{"compound": "zinc sulfide", "space_group": "#216", "system": "Li substituting for Zn at the Zn core of a 30° Shockley partial, Burgers vector 1/6⟨112⟩, line along ⟨110⟩, glide plane (111), core structure: glide set, unreconstructed, one defect per 15.2 Å of line", "method": "DFT (r2SCAN)", "nearest-neighbour distance of Li in the bulk, charge state -1 [Å]": 2.36, "Löwdin charge of Li in the bulk, charge state -1 [e]": 0.61}